Computed values

SiTeO5 (P-3c1, #165) / r²SCAN+rVV10 / net magnetic moment μ: 0.00 μB/atom
cubic thallium manganese chloride / r²SCAN+U+rVV10 / net magnetic moment μ: 0.00 μB/atom
Cr2Se3 (P-31c) / DFT-r2SCAN / net magnetic moment μ: 1.20 μB/atom
Ca2ZrO3 (P1) / DFT-r2SCAN / net magnetic moment μ: 0.00 μB/atom